DFT results

| formula | case | theory | remark | estimated outward kinetic energy of the ejected H₂O after a recoil of 1.552 eV [eV] |
|---|---|---|---|---|
| fluorinated monoclinic HfO2(001), with 7.6 bridging F per nm², then modified (added HF: 5.7 per nm²) | recoil ejection of H2O from the surface, outward momentum normal to the surface imparted to the entire H₂O moiety, attached via 1 O–Hf bond with its O lying 0.31 Å beneath the topmost atom, 1.06 nm² simulation cell, 0 K | r2SCAN molecular dynamics | not checked against measurements; may be off, as the trajectory didn't conserve energy well | 0.05 |